a learned potential run on beta1-Ni3Si finished: lowest two-atom swap energy from a machine-learned potential (MLIP-relaxed cells, no DFT relaxation) = 1.57 eV, machine-learned potential energy difference, lowest competing ordering minus the given structure, in cells relaxed by that potential and not by DFT (smallest cells, or any size if clearly below that structure) = 43 meV/atom
a learned potential run on monoclinic CoInLi2O4 [P2/c, No. 13], pair: Co In finished: lowest two-atom swap energy from a machine-learned potential (MLIP-relaxed cells, no DFT relaxation) = 0.26 eV, machine-learned potential energy difference, lowest competing ordering minus the given structure, in cells relaxed by that potential and not by DFT (smallest cells, or any size if clearly below that structure) = -6 meV/atom